Computed values

interstitial H at the (211) twin boundary in θ-CuAl2, ground-state interstitial site, Γ = 1/0.74 atoms/nm² by r2SCAN (remark: not checked against measurements) -> segregation energy relative to an interstitial site in bulk CuAl₂ (negative = favourable) -0.12 eV
the reaction AlH(acac)* → AlH* + acac* on Al/Ni-terminated NiAl(110), acac: acetylacetonate by harmonic transition-state theory on optB88-vdW//rev-vdW-DF2 (remark: the same calculation in rev-vdW-DF2 missed its lab check on barriers) -> log10(k_1/s⁻¹), forward step, T = 200 °C -0.3, log10(k_1/s⁻¹), forward step, T = 300 °C 2.1, log10(k_1/s⁻¹), forward step, T = 400 °C 3.8, 300 °C reverse rate constant per site at unit coverages, log10(k/s⁻¹) 10.3
OH-terminated amorphous Al₂O₃ (7.2 OH nm⁻²), isopropoxodimethylaluminium adsorbed on a full inhibitor layer of aniline (bound by aniline + OH* → C6H6N* + H2O; 4.5 per nm²), 1.11 nm² slab cell, gas phase at 10 Pa by transition-state theory on rev-vdW-DF2//r²SCAN+rVV10 (remark: not checked against measurements; one patch of a glass that a learned potential made; the slab has a lower form; with estimated vibrations) -> log10 of the equilibrium site occupancy (fraction of sites) by the intact molecule at 250 °C, neglecting reactions -9.9
tantalum metal [Im-3m, cubic], ledge along [1-11] on the (110)-oriented surface, unreconstructed, monatomic step, from vicinal (5 4 -1), terrace width 12.1 Å by PBEsol -> reduction in step energy per period due to relaxation 136 meV, additional missing neighbours per period along the step compared with the terraces (within 3.41 Å) 2, step-edge repeat length 2.84 Å, step height h 2.32 Å
uncovered (111) face of rhodium, Cl atom (bonded to 3 Rh of the surface) of reacted SiCl2 (split into ClSi (on Rh) and Cl (on Rh)), surface coverage 1.01 nm⁻² by PBEsol ΔSCF on r²SCAN+rVV10 geometries (remark: not checked against measurements; other products may be lower) -> Cl 2p3/2 BE shift (after adding the work function of the surface without adsorbates, reference: Cl attached to Si in SiCl₂ vapor) -2.12 eV
CpH adsorbed on Mo/N-terminated β-Mo2N(001) by rev-vdW-DF2 (remark: this method missed its lab check) -> ΔE_ads (negative for stable adsorption) -2.72 eV, formation energy referenced to gas-phase CH₄ and H₂ 3.28 eV
Pca2₁ Hf₀.₅Zr₀.₅O₂ with 6.25% Ga on cation sites, compensated by vacancies on 1.56% of O sites, 0% biaxial strain relative to the polar phase's (111) plane, lowest-energy orientation for this phase, one Hf₁₅Zr₁₅Ga₂O₆₃ SQS cell by r2SCAN (remark: not checked against measurements) -> pseudocubic short-axis length 5.038 Å, intermediate-length cell edge in the pseudocubic setting 5.069 Å, length of the longest pseudocubic cell edge 5.265 Å
single molybdenum adatom supported on monolayer SnS₂ in the 1T phase by r²SCAN+rVV10 (remark: may depend on the cell and k-mesh; functionals disagree on its spin) -> distance to the closest S atom at the transition state for the easiest surface hop 2.41 Å, transition-state height above the clean surface's topmost atom, for the lowest-barrier hop 1.15 Å, Bader charge at the transition state of the lowest-barrier hop 0.94 e, abs(m_s) of the adatom from Hirshfeld partitioning, saddle point of the lowest-barrier hop 3.66 μ_B
formation of surface-bound Al(CH₃CH(CH₂)CH₃)F and CH₃CH(CH₂)CH₃ species from adsorbed Al(CH₃CH(CH₂)CH₃)2F on the (110) face of RhAl terminated by aluminum and rhodium by RPBE//rev-vdW-DF2 (remark: this method puts whole depositions too far uphill) -> energy change of the surface reaction, each species adsorbed on its own -0.37 eV
dissociation of cyclo[C(CH₃)(SiCl₃)CHCHCHCH]* into cyclo[C(CH₃)(SiCl₂)CHCHCHCH]* and Cl* on the Si-terminated PtSi(011) surface (axes b < a < c) by RPBE//rev-vdW-DF2 (remark: not checked against measurements) -> energy change of the surface reaction, each species adsorbed on its own -1.03 eV
AlCl₃(ads) → AlCl₂(ads) + Cl(ads) on Al-terminated γ-TiAl(110) by optB88-vdW//rev-vdW-DF2 (remark: this method puts whole depositions too far uphill) -> energy change of the surface reaction, each species adsorbed on its own 0.18 eV
aluminium nitride, substitutional oxygen on the nitrogen site next to substitutional oxygen on the nitrogen site (O_N–O_N), charge -2, atom: O with 3 Al at 1.74 to 1.87 Å, part of the defect by HSE06 ΔSCF on r²SCAN geometries (remark: such values missed their lab check) -> O 1s core-level shift with respect to O_N in the +1 charge state -3.30 eV
fluorinated monoclinic ZrO2(-111), with 18.0 F per nm², etch step *ZrF4 + HF(g) → *ZrF4-F + H (on 1 O) (HF splitting its H-F bond), at a site with one Zr that starts bonded to O at 1.97, O at 1.99, O at 2.24, F at 2.02, F at 2.07, F at 2.16 and F at 2.36 Å, 1.33 nm² cell by RPBE//r²SCAN+rVV10 (remark: not checked against measurements; the product is barely a minimum; the surface is metastable, as it has a lower form) -> E(product) − E(separated reactants) 1.29 eV
(-111) face of bare monoclinic HfO₂, ordered monolayer of the carboxylic acid C9H18O2 (R-COOH → RCOO* + H*, R = octyl, H* on a surface anion) by r²SCAN+rVV10 on rev-vdW-DF2 geometries (remark: this kind of calculation missed its lab check) -> more stable of the coverages 2.29 and 4.58 by energy per molecule 2.29 molecules/nm²
capture of a free electron by vapor-phase Mo(CO)₅(PF₃) with dissociation to Mo(CO)₅⁻ + PF₃ by PBE0-D3(BJ)//ωB97X-D3(BJ) (remark: not checked against measurements) -> thermodynamic threshold (T = 0 K) -0.35 eV
beta-PdZn [P4/mmm, tetragonal] by RPBE (remark: not checked against measurements) -> ρ₀λ product along a (constant mean free path approximation) 15.3 ×10⁻¹⁶ Ω m², resistivity–mean free path product for transport along c, constant-λ approximation 7.63 ×10⁻¹⁶ Ω m², directionally averaged resistivity–mean free path product, constant-λ approximation 11.5 ×10⁻¹⁶ Ω m²